tetragonal TaBO4 (I4_1/amd, tetragonal), p-type carriers by r²SCAN + spin-orbit coupling -> absolute Seebeck coefficient S(T = 300 K) at doping level N = 1e+18 cm⁻³ 635 μV/K, absolute Seebeck coefficient S(T = 300 K) at doping level N = 1e+19 cm⁻³ 437 μV/K, absolute Seebeck coefficient S(T = 300 K) at doping level N = 1e+20 cm⁻³ 242 μV/K, absolute Seebeck coefficient S(T = 300 K) at doping level N = 1e+21 cm⁻³ 77 μV/K
monoclinic MoTe2, p-type carriers by r²SCAN + spin-orbit coupling (remark: The undoped crystal's own electrons and holes change the coefficient by 10 μV/K or more up to 10²⁰ per cm³ at 300 K, up to 10²¹ at 600 K and up to 10²¹ at 900 K, and the second set's often at heavier doping and lower temperature too. Those values, of which some even have their sign reversed, hang on the overlap, and on giving electrons and holes the same relaxation time. r2SCAN can close a real gap. HSE06 gives these bands no gap) -> absolute Seebeck coefficient S(T = 300 K) at doping level N = 1e+18 cm⁻³ -16 μV/K, absolute Seebeck coefficient S(T = 300 K) at doping level N = 1e+19 cm⁻³ -15 μV/K, absolute Seebeck coefficient S(T = 300 K) at doping level N = 1e+20 cm⁻³ 3 μV/K, absolute Seebeck coefficient S(T = 300 K) at doping level N = 1e+21 cm⁻³ 66 μV/K
cubic perovskite PbRbF3 (Pm-3m, cubic), conduction electrons by r²SCAN + spin-orbit coupling -> absolute Seebeck coefficient S(T = 300 K) at doping level N = 1e+18 cm⁻³ -382 μV/K, absolute Seebeck coefficient S(T = 300 K) at doping level N = 1e+19 cm⁻³ -194 μV/K, absolute Seebeck coefficient S(T = 300 K) at doping level N = 1e+20 cm⁻³ -61 μV/K
orthorhombic HfScCuS4 (Imma, orthorhombic), conduction electrons by HSE06 + spin-orbit coupling -> absolute Seebeck coefficient S(T = 300 K) at doping level N = 1e+18 cm⁻³ -337 μV/K, absolute Seebeck coefficient S(T = 300 K) at doping level N = 1e+19 cm⁻³ -156 μV/K, absolute Seebeck coefficient S(T = 300 K) at doping level N = 1e+20 cm⁻³ -47 μV/K
cubic ZnCd3S4 (P-43m, cubic), conduction electrons by HSE06 + spin-orbit coupling -> absolute Seebeck coefficient S(T = 300 K) at doping level N = 1e+18 cm⁻³ -274 μV/K, absolute Seebeck coefficient S(T = 300 K) at doping level N = 1e+19 cm⁻³ -107 μV/K, absolute Seebeck coefficient S(T = 300 K) at doping level N = 1e+20 cm⁻³ -28 μV/K
monoclinic AlBa2Te4 (P2_1/m, monoclinic), conduction electrons by HSE06 + spin-orbit coupling -> absolute Seebeck coefficient S(T = 300 K) at doping level N = 1e+18 cm⁻³ 19 μV/K, absolute Seebeck coefficient S(T = 300 K) at doping level N = 1e+19 cm⁻³ 20 μV/K, absolute Seebeck coefficient S(T = 300 K) at doping level N = 1e+20 cm⁻³ -18 μV/K, absolute Seebeck coefficient S(T = 300 K) at doping level N = 1e+21 cm⁻³ 6 μV/K
monoclinic MoSr3O6 (C2/m, monoclinic), p-type carriers by HSE06 + spin-orbit coupling -> absolute Seebeck coefficient S(T = 300 K) at doping level N = 1e+18 cm⁻³ 646 μV/K, absolute Seebeck coefficient S(T = 300 K) at doping level N = 1e+19 cm⁻³ 449 μV/K, absolute Seebeck coefficient S(T = 300 K) at doping level N = 1e+20 cm⁻³ 263 μV/K, absolute Seebeck coefficient S(T = 300 K) at doping level N = 1e+21 cm⁻³ 139 μV/K
monoclinic HgMgO2 (C2/c, monoclinic), conduction electrons by r²SCAN + spin-orbit coupling -> absolute Seebeck coefficient S(T = 300 K) at doping level N = 1e+18 cm⁻³ -427 μV/K, absolute Seebeck coefficient S(T = 300 K) at doping level N = 1e+19 cm⁻³ -235 μV/K, absolute Seebeck coefficient S(T = 300 K) at doping level N = 1e+20 cm⁻³ -85 μV/K, absolute Seebeck coefficient S(T = 300 K) at doping level N = 1e+21 cm⁻³ -39 μV/K
hexagonal Mg3BN3, p-type carriers by r²SCAN + spin-orbit coupling -> absolute Seebeck coefficient S(T = 300 K) at doping level N = 1e+18 cm⁻³ 723 μV/K, absolute Seebeck coefficient S(T = 300 K) at doping level N = 1e+19 cm⁻³ 525 μV/K, absolute Seebeck coefficient S(T = 300 K) at doping level N = 1e+20 cm⁻³ 326 μV/K, absolute Seebeck coefficient S(T = 300 K) at doping level N = 1e+21 cm⁻³ 131 μV/K
trigonal TiTl2F6 (P-3m1, trigonal), p-type carriers by r²SCAN + spin-orbit coupling -> absolute Seebeck coefficient S(T = 300 K) at doping level N = 1e+18 cm⁻³ 716 μV/K, absolute Seebeck coefficient S(T = 300 K) at doping level N = 1e+19 cm⁻³ 518 μV/K, absolute Seebeck coefficient S(T = 300 K) at doping level N = 1e+20 cm⁻³ 324 μV/K, absolute Seebeck coefficient S(T = 300 K) at doping level N = 1e+21 cm⁻³ 151 μV/K
orthorhombic AgBa2Si3 (Fddd, orthorhombic), conduction electrons by r²SCAN + spin-orbit coupling (remark: The undoped crystal's own electrons and holes change the coefficient by 10 μV/K or more up to 10¹⁹ per cm³ at 300 K, up to 10²⁰ at 600 K and up to 10²⁰ at 900 K, and the second set's often at heavier doping and lower temperature too. Those values hang on the gap, and on giving electrons and holes the same relaxation time. r2SCAN usually makes a gap too narrow. HSE06 gives these bands a gap of 0.17 eV) -> absolute Seebeck coefficient S(T = 300 K) at doping level N = 1e+18 cm⁻³ -17 μV/K, absolute Seebeck coefficient S(T = 300 K) at doping level N = 1e+19 cm⁻³ -126 μV/K, absolute Seebeck coefficient S(T = 300 K) at doping level N = 1e+20 cm⁻³ -161 μV/K, absolute Seebeck coefficient S(T = 300 K) at doping level N = 1e+21 cm⁻³ -50 μV/K
Cu2Ga2SeS3 (C2), electrons by HSE06 + spin-orbit coupling -> absolute Seebeck coefficient S(T = 300 K) at doping level N = 1e+18 cm⁻³ -274 μV/K, absolute Seebeck coefficient S(T = 300 K) at doping level N = 1e+19 cm⁻³ -107 μV/K, absolute Seebeck coefficient S(T = 300 K) at doping level N = 1e+20 cm⁻³ -29 μV/K
Bi14Mo5O36 (C2), holes by r²SCAN + spin-orbit coupling (remark: The holes are so heavy that they may hop rather than move in bands, which the calculation assumes) -> absolute Seebeck coefficient S(T = 300 K) at doping level N = 1e+18 cm⁻³ 748 μV/K, absolute Seebeck coefficient S(T = 300 K) at doping level N = 1e+19 cm⁻³ 549 μV/K, absolute Seebeck coefficient S(T = 300 K) at doping level N = 1e+20 cm⁻³ 351 μV/K, absolute Seebeck coefficient S(T = 300 K) at doping level N = 1e+21 cm⁻³ 152 μV/K
monoclinic BiS2 (P2_1, monoclinic), p-type carriers by r²SCAN + spin-orbit coupling (remark: The undoped crystal's own electrons and holes change the coefficient by 10 μV/K or more up to 10¹⁸ per cm³ at 600 K and up to 10¹⁹ at 900 K, and the second set's often at heavier doping and lower temperature too. Those values, of which some even have their sign reversed, hang on the gap, and on giving electrons and holes the same relaxation time. r2SCAN usually makes a gap too narrow. HSE06 gives these bands a gap of 0.96 eV) -> absolute Seebeck coefficient S(T = 300 K) at doping level N = 1e+18 cm⁻³ 588 μV/K, absolute Seebeck coefficient S(T = 300 K) at doping level N = 1e+19 cm⁻³ 393 μV/K, absolute Seebeck coefficient S(T = 300 K) at doping level N = 1e+20 cm⁻³ 216 μV/K, absolute Seebeck coefficient S(T = 300 K) at doping level N = 1e+21 cm⁻³ 72 μV/K
monoclinic AlSO5H (C2/c, monoclinic), p-type carriers by HSE06 + spin-orbit coupling -> absolute Seebeck coefficient S(T = 300 K) at doping level N = 1e+18 cm⁻³ 709 μV/K, absolute Seebeck coefficient S(T = 300 K) at doping level N = 1e+19 cm⁻³ 511 μV/K, absolute Seebeck coefficient S(T = 300 K) at doping level N = 1e+20 cm⁻³ 314 μV/K, absolute Seebeck coefficient S(T = 300 K) at doping level N = 1e+21 cm⁻³ 132 μV/K
tetragonal AlInZnSe4 (I-4, tetragonal), conduction electrons by r²SCAN + spin-orbit coupling -> absolute Seebeck coefficient S(T = 300 K) at doping level N = 1e+18 cm⁻³ -284 μV/K, absolute Seebeck coefficient S(T = 300 K) at doping level N = 1e+19 cm⁻³ -115 μV/K, absolute Seebeck coefficient S(T = 300 K) at doping level N = 1e+20 cm⁻³ -33 μV/K
rhombohedral TiAg2TeO6 (R3, rhombohedral), p-type carriers by r²SCAN + spin-orbit coupling (remark: The undoped crystal's own electrons and holes change the coefficient by 10 μV/K or more up to 10¹⁸ per cm³ at 900 K, and the second set's often at heavier doping and lower temperature too. Those values hang on the gap, and on giving electrons and holes the same relaxation time. r2SCAN usually makes a gap too narrow. HSE06 gives these bands a gap of 2.41 eV) -> absolute Seebeck coefficient S(T = 300 K) at doping level N = 1e+18 cm⁻³ 774 μV/K, absolute Seebeck coefficient S(T = 300 K) at doping level N = 1e+19 cm⁻³ 575 μV/K, absolute Seebeck coefficient S(T = 300 K) at doping level N = 1e+20 cm⁻³ 377 μV/K, absolute Seebeck coefficient S(T = 300 K) at doping level N = 1e+21 cm⁻³ 183 μV/K
trirutile Li2GeF6, conduction electrons by HSE06 + spin-orbit coupling -> absolute Seebeck coefficient S(T = 300 K) at doping level N = 1e+18 cm⁻³ -467 μV/K, absolute Seebeck coefficient S(T = 300 K) at doping level N = 1e+19 cm⁻³ -272 μV/K, absolute Seebeck coefficient S(T = 300 K) at doping level N = 1e+20 cm⁻³ -103 μV/K, absolute Seebeck coefficient S(T = 300 K) at doping level N = 1e+21 cm⁻³ -25 μV/K
Ba2P7Cl (P21/m), electrons by r²SCAN + spin-orbit coupling -> absolute Seebeck coefficient S(T = 300 K) at doping level N = 1e+18 cm⁻³ -499 μV/K, absolute Seebeck coefficient S(T = 300 K) at doping level N = 1e+19 cm⁻³ -303 μV/K, absolute Seebeck coefficient S(T = 300 K) at doping level N = 1e+20 cm⁻³ -129 μV/K, absolute Seebeck coefficient S(T = 300 K) at doping level N = 1e+21 cm⁻³ -44 μV/K
tetragonal Cr4BiAgO14 (I4, tetragonal), conduction electrons by r²SCAN + spin-orbit coupling (remark: The electrons are so heavy that they may hop rather than move in bands, which the calculation assumes) -> absolute Seebeck coefficient S(T = 300 K) at doping level N = 1e+18 cm⁻³ -744 μV/K, absolute Seebeck coefficient S(T = 300 K) at doping level N = 1e+19 cm⁻³ -546 μV/K, absolute Seebeck coefficient S(T = 300 K) at doping level N = 1e+20 cm⁻³ -347 μV/K, absolute Seebeck coefficient S(T = 300 K) at doping level N = 1e+21 cm⁻³ -146 μV/K
tetragonal ZnCu2GeSe4 (I-4, tetragonal), conduction electrons by HSE06 + spin-orbit coupling -> absolute Seebeck coefficient S(T = 300 K) at doping level N = 1e+18 cm⁻³ -228 μV/K, absolute Seebeck coefficient S(T = 300 K) at doping level N = 1e+19 cm⁻³ -96 μV/K, absolute Seebeck coefficient S(T = 300 K) at doping level N = 1e+20 cm⁻³ -65 μV/K
orthorhombic Ga2Ba3N4 (Pnna, orthorhombic), conduction electrons by r²SCAN + spin-orbit coupling -> absolute Seebeck coefficient S(T = 300 K) at doping level N = 1e+18 cm⁻³ -384 μV/K, absolute Seebeck coefficient S(T = 300 K) at doping level N = 1e+19 cm⁻³ -196 μV/K, absolute Seebeck coefficient S(T = 300 K) at doping level N = 1e+20 cm⁻³ -62 μV/K
CoAs2 (P21/c), electrons by r²SCAN + spin-orbit coupling (remark: The undoped crystal's own electrons and holes change the coefficient by 10 μV/K or more up to 10¹⁸ per cm³ at 300 K, up to 10²⁰ at 600 K and up to 10²⁰ at 900 K, and the second set's often at heavier doping and lower temperature too. Those values hang on the gap, and on giving electrons and holes the same relaxation time. r2SCAN usually makes a gap too narrow. HSE06 gives these bands a gap of 0.28 eV) -> absolute Seebeck coefficient S(T = 300 K) at doping level N = 1e+18 cm⁻³ -395 μV/K, absolute Seebeck coefficient S(T = 300 K) at doping level N = 1e+19 cm⁻³ -440 μV/K, absolute Seebeck coefficient S(T = 300 K) at doping level N = 1e+20 cm⁻³ -262 μV/K, absolute Seebeck coefficient S(T = 300 K) at doping level N = 1e+21 cm⁻³ -114 μV/K
rhombohedral AuBa2N (R-3m, rhombohedral), conduction electrons by HSE06 + spin-orbit coupling -> absolute Seebeck coefficient S(T = 300 K) at doping level N = 1e+18 cm⁻³ -432 μV/K, absolute Seebeck coefficient S(T = 300 K) at doping level N = 1e+19 cm⁻³ -239 μV/K, absolute Seebeck coefficient S(T = 300 K) at doping level N = 1e+20 cm⁻³ -86 μV/K, absolute Seebeck coefficient S(T = 300 K) at doping level N = 1e+21 cm⁻³ -28 μV/K
rhombohedral Al6Ge5 (R-3c, rhombohedral), p-type carriers by HSE06 + spin-orbit coupling -> absolute Seebeck coefficient S(T = 300 K) at doping level N = 1e+18 cm⁻³ 412 μV/K, absolute Seebeck coefficient S(T = 300 K) at doping level N = 1e+19 cm⁻³ 221 μV/K, absolute Seebeck coefficient S(T = 300 K) at doping level N = 1e+20 cm⁻³ 92 μV/K, absolute Seebeck coefficient S(T = 300 K) at doping level N = 1e+21 cm⁻³ 61 μV/K
alpha-B6O, p-type carriers by r²SCAN + spin-orbit coupling -> absolute Seebeck coefficient S(T = 300 K) at doping level N = 1e+18 cm⁻³ 525 μV/K, absolute Seebeck coefficient S(T = 300 K) at doping level N = 1e+19 cm⁻³ 331 μV/K, absolute Seebeck coefficient S(T = 300 K) at doping level N = 1e+20 cm⁻³ 156 μV/K, absolute Seebeck coefficient S(T = 300 K) at doping level N = 1e+21 cm⁻³ 52 μV/K
CsLiF2 (C2/c), holes by r²SCAN + spin-orbit coupling (remark: The holes are so heavy that they may hop rather than move in bands, which the calculation assumes) -> absolute Seebeck coefficient S(T = 300 K) at doping level N = 1e+18 cm⁻³ 814 μV/K, absolute Seebeck coefficient S(T = 300 K) at doping level N = 1e+19 cm⁻³ 615 μV/K, absolute Seebeck coefficient S(T = 300 K) at doping level N = 1e+20 cm⁻³ 418 μV/K, absolute Seebeck coefficient S(T = 300 K) at doping level N = 1e+21 cm⁻³ 223 μV/K
tetragonal Zr3PbO8 (I-42m, tetragonal), conduction electrons by HSE06 + spin-orbit coupling -> absolute Seebeck coefficient S(T = 300 K) at doping level N = 1e+18 cm⁻³ -475 μV/K, absolute Seebeck coefficient S(T = 300 K) at doping level N = 1e+19 cm⁻³ -280 μV/K, absolute Seebeck coefficient S(T = 300 K) at doping level N = 1e+20 cm⁻³ -113 μV/K, absolute Seebeck coefficient S(T = 300 K) at doping level N = 1e+21 cm⁻³ -33 μV/K
Bi3InTe6 (R3m), electrons by HSE06 + spin-orbit coupling -> absolute Seebeck coefficient S(T = 300 K) at doping level N = 1e+18 cm⁻³ -54 μV/K, absolute Seebeck coefficient S(T = 300 K) at doping level N = 1e+19 cm⁻³ -94 μV/K, absolute Seebeck coefficient S(T = 300 K) at doping level N = 1e+20 cm⁻³ -48 μV/K
α-KHF2 (I4/mcm, tetragonal), conduction electrons by HSE06 + spin-orbit coupling -> absolute Seebeck coefficient S(T = 300 K) at doping level N = 1e+18 cm⁻³ -420 μV/K, absolute Seebeck coefficient S(T = 300 K) at doping level N = 1e+19 cm⁻³ -228 μV/K, absolute Seebeck coefficient S(T = 300 K) at doping level N = 1e+20 cm⁻³ -77 μV/K
orthorhombic Ag2SiTe2Se (Cmc2_1, orthorhombic), p-type carriers by r²SCAN + spin-orbit coupling (remark: The undoped crystal's own electrons and holes change the coefficient by 10 μV/K or more up to 10¹⁸ per cm³ at 600 K and up to 10¹⁹ at 900 K, and the second set's often at heavier doping and lower temperature too. Those values hang on the gap, and on giving electrons and holes the same relaxation time. r2SCAN usually makes a gap too narrow. HSE06 gives these bands a gap of 1.03 eV) -> absolute Seebeck coefficient S(T = 300 K) at doping level N = 1e+18 cm⁻³ 490 μV/K, absolute Seebeck coefficient S(T = 300 K) at doping level N = 1e+19 cm⁻³ 297 μV/K, absolute Seebeck coefficient S(T = 300 K) at doping level N = 1e+20 cm⁻³ 130 μV/K, absolute Seebeck coefficient S(T = 300 K) at doping level N = 1e+21 cm⁻³ 46 μV/K
Mg3SeS2 (Immm), electrons by r²SCAN + spin-orbit coupling -> absolute Seebeck coefficient S(T = 300 K) at doping level N = 1e+18 cm⁻³ -451 μV/K, absolute Seebeck coefficient S(T = 300 K) at doping level N = 1e+19 cm⁻³ -258 μV/K, absolute Seebeck coefficient S(T = 300 K) at doping level N = 1e+20 cm⁻³ -95 μV/K, absolute Seebeck coefficient S(T = 300 K) at doping level N = 1e+21 cm⁻³ -24 μV/K